compound; symmetry; theory; remark; computed least direct gap [eV]
K₂Dy₂PaS₆; C2/m; HSE06; 4f levels left out; 1.95